First-principles data

crystal; case; theory; Ge-site substitutional solution enthalpy of Zn [eV]; E_sol(Zn_Ge) at the solubility limit [eV]; misfit volume of substitutional zinc on the germanium sublattice [Å³]
α-MoGe2; zinc dissolved at low concentration; r2SCAN; 0.80; 0.85; -0.4